DFT results

PBEsol+D3(BJ) gives Tl4Al4P4Sb3As in P3m1 (remark: doubtful: it includes the strain energy of another functional's geometry) an energy of mixing from TlAlPAs and TlAlPSb in the P3m1 structure of 4.935 meV/atom.
PET-MAD-S 1.6 (machine-learned potential) gives Tl2Al2P2SbAs in Pm an energy of mixing from TlAlPAs and TlAlPSb in the P3m1 structure of 7.554 meV/atom.